Computed values

r2SCAN+rVV10 run on Si2SeS3(20-1) surface (Cm), S-terminated, with Se beneath, from the bulk band edges finished: electron affinity χ = 3.4 eV
HSE run on ZnAl2S4 (Fd-3m), (100) surface, ending in half a plane of Zn over 2 S, from the bulk band edges finished: electron affinity χ = 3.5 eV
HSE run on gallium orthovanadate (GaVO4) (Cmcm), (112) facet, terminated by 2 O, with O beneath, from the bulk band edges finished: electron affinity χ = 4.4 eV
HSE run on Ba2YInTe5(010) surface (Cmc2_1), Te-terminated, with Te beneath, from the bulk band edges finished: electron affinity χ = 4.4 eV
HSE run on strontium pyrotantalate (Sr2Ta2O7) (Cmcm), (100) facet, Sr2Ta2O7-terminated, with Sr2Ta2O7 beneath, from the bulk band edges finished: electron affinity χ = 1.7 eV
HSE run on half-Heusler YAuSn(311) surface (F-43m), terminated by a half-occupied layer of Au, with Y beneath, from the bulk band edges finished: electron affinity χ = 2.9 eV
HSE run on Sn5O6 (P21/c), (100) surface, ending in Sn over O, O, Sn and O, from the bulk band edges finished: electron affinity χ = 3.0 eV
HSE run on NiGa2SnO6(11-20) surface (R3), O-terminated, with O and O beneath, from the bulk band edges finished: electron affinity χ = 5.4 eV
HSE run on CuMgInTe3 (Cm), (010) surface, ending in CuMgInTe3 over CuMgInTe3, from the bulk band edges finished: electron affinity χ = 3.9 eV
r²SCAN run on Ga8SbAs7(100) surface (F-43m), terminated by a half-occupied layer of Ga, with 4 As beneath, from the bulk band edges finished: electron affinity χ = 3.8 eV
HSE run on Sr3Al2P4(001) surface (C2/c), terminated by a half-occupied layer of Sr, with AlP beneath, from the bulk band edges finished: electron affinity χ = 1.9 eV
r²SCAN run on 2-manganese tetraphosphide(010) surface (P-1), P-terminated, with P and Mn beneath, from the bulk band edges finished: electron affinity χ = 4.7 eV
HSE run on CaMn2P2 (P-3m1), (0001) surface, ending in half a plane of Ca over P, from the bulk band edges (remark: The ionisation energy lies outside the usual range, so it may be wrong) finished: electron affinity χ = 0.3 eV
r2SCAN+rVV10 run on Ag3NbSe2S2(111) surface (Cmm2), terminated by Ag (out of Ag2Se), with S beneath, from the bulk band edges finished: electron affinity χ = 3.1 eV
HSE run on CaGa2As2(10-14) surface (R-3m), Ga-terminated, with CaAs2 beneath, from the bulk band edges finished: electron affinity χ = 2.8 eV
HSE run on AgPtTeO6(112) surface (C2/c), terminated by 2 O, with 2 O and PtTe beneath, from the bulk band edges finished: electron affinity χ = 6.1 eV